C8H8N2O2 [C2/c] (at 1.5 GPa) was studied in rVV10, where its lowest optical phonon frequency at Γ (imaginary shown as negative) equals 80.88 cm⁻¹.